Compound	Symmetry	Case	Functional	Remark	Result
NaSrAs	F-43m	(110) surface, 12.6 Å film	SOGGA	-	electron affinity 2.75 eV
LaIrAl	-	(010) film, about 8 Å thick (on the ordered crystal's own axes), with In for the outermost Al	HSE06 hybrid DFT	-	computed band gap 0.00 eV
NbW2Mo	#225	-	DFT-LDA	-	density of states within about 0.4 eV of the Fermi level 0.430 states/eV per atom; shear modulus (Hill average) 123.9 GPa; Young's modulus (Hill average) 325.8 GPa; elastic constant C11 501.0 GPa; elastic constant C12 190.3 GPa; elastic constant C44 106.4 GPa
YAg2Al	Fm-3m	-	LDA (VWN)	-	density of states within about 0.2 eV of the Fermi level 0.383 states/eV per atom; mean Fermi velocity 6.668 10⁵ m/s
WPd2Ag	#123	-	PBEsol+DMFT	-	largest lasting moment of a d shell in the paramagnet 0.000 μB; largest instantaneous moment of a d shell 0.756 μB; mass enhancement of the quasiparticles 1.018
MgAg2SiSSe3	#8	-	SCAN+rVV10	doubtful: it includes the strain energy of another functional's geometry	formation energy -0.60 eV/atom
(11-20)-oriented Y3Sc2 surface	#166	t_film = 6.8 Å	DFT (PBEsol)	-	density of states within about 0.2 eV of the Fermi level 2.080 states/eV per atom
RuO2	Pa-3	Sc substituting for Ru, 1 in 8	r2SCAN meta-GGA	-	density of states within about 0.4 eV of the Fermi level 0.547 states/eV per atom
NbMo2Ir	#40	-	HISS	-	computed band gap 0.00 eV
Cd2HgZn2Te5	Cm	-	PBEsol+U	-	computed widest gap near the Fermi level 0.221 eV; computed gap between filled and empty levels 0.221 eV
(110)-oriented FePt2Au surface	#123	t_film = 5.9 Å	DFT (PBEsol)	-	net magnetic moment 0.99 μB/atom
SnGe3Si	#160	-	DFT-LDA	-	density of states within about 0.4 eV of the Fermi level 0.076 states/eV per atom
Pt2SSe2Te	#4	nanosheet, 3-layer slab	r2SCAN+rVV10	-	hole mass (harmonic mean over directions) 0.808 m_e
HfCuSn	I4/mmm	Pb substituting for Sn, 1 in 10	r2SCAN+rVV10	-	substitution energy 0.87 eV
Hf5ZrC3N3	#156	neutral missing nitrogen atom (site 1 of 3), 36 atoms/cell	DFT (PBEsol)	-	density of states within about 0.4 eV of the Fermi level 0.238 states/eV per atom
TiMoS2Se2	#6	-	r2SCAN meta-GGA	-	density of states within about 0.4 eV of the Fermi level 0.224 states/eV per atom
LaCo2Zn5	Immm	neutral Zn interstitial, 32-atom cell, from the pure elements	DFT (PBEsol)	-	formation energy 1.17 eV
A15 Mo3Sn	Pm-3n	As substituting for Sn, 25% As	r2SCAN meta-GGA	-	density of states within about 0.4 eV of the Fermi level 0.521 states/eV per atom
HgZn3S2Se2	#156	neutral missing mercury atom (next to 4 Se), 48 atoms/cell	optB88-vdW	doubtful	net spin moment of the cell 0.135 μB; largest spin moment on one atom 0.034 μB
LaAu2GaSi	P4/nmm	(100) surface, 10.8 Å film	r2SCAN+D3(BJ)	-	surface energy 1.46 J/m2
In3Al5PAs7	Cm	neutral Al-on-As antisite (site 7 of 7), 48-atom cell, from the pure elements	vdW-DF2	doubtful: it includes the strain energy of another functional's geometry	formation energy 3.06 eV
(110)-oriented BeCdO2 surface	#122	t_film = 8.2 Å	DFT (PBEsol)	-	ionization energy 5.95 eV
Ti2IrRh9	#123	neutral missing rhodium atom (site 2 of 4), relative to the pure elements, supercell of 48 atoms	DFT (PBEsol)	-	formation energy 2.87 eV
CsRbMg2Sb2	#99	neutral missing magnesium atom, relative to the pure elements, supercell of 24 atoms	HSE06 hybrid DFT	doubtful: it includes the strain energy of another functional's geometry	formation energy 2.94 eV
CsClF2	#166	-	HSE06 hybrid DFT	-	computed widest gap near the Fermi level 5.504 eV; computed gap between filled and empty levels 5.504 eV
Sr3Sn2O7	Cmcm	C substituting for O (site 1 of 4), 1 in 14	DFT (PBEsol)	-	net spin moment of the cell 2 μB; largest spin moment on one atom 1.169 μB
Ca2Al2O5	Ima2	-	N12-SX	-	computed band gap 5.59 eV
CuInTe2	Pmn21	(100) surface, 6.6 Å film	r2SCAN meta-GGA	-	ionization energy 4.88 eV
5H-CaAlSi	-	zirconium on the calcium site (site 3 of 3), 1 out of 15	PET-OMat-S (machine-learned potential)	-	substitution energy 0.32 eV
SnGe4S2Se3	#160	-	DFT-LDA	doubtful: it includes the strain energy of another functional's geometry	formation energy -0.32 eV/atom
TiMo3S5Se3	#8	-	DFT-LDA	-	density of states within about 0.4 eV of the Fermi level 0.335 states/eV per atom
Ti4Fe3Pd	#123	neutral missing iron atom (site 3 of 3), relative to the pure elements, supercell of 32 atoms	MACE-MPA-0 (machine-learned potential)	-	formation energy 1.46 eV